Within r²SCAN+rVV10, Pnma TiB(001) on P-4m2 CdZnTe2(112) [zincblende (110)] (remark: this method failed a lab check: work of separation) is found to have an ideal work of separation of 1.93 J m-2.